First-principles data

formula; symmetry; method; magnetization [T]; ferromagnetic stabilization energy relative to the lowest competing magnetic order [meV per magnetic atom]
tetragonal V2MgO4; No. 141; r2SCAN meta-GGA; 0.00; -33